Task: estimate the WC result for Ta3W5 (R32) (remark: doubtful: it includes the strain energy of another functional's geometry).
Answer: mixing energy relative to W and Ta in the Pm-3n structure -39.67 meV/atom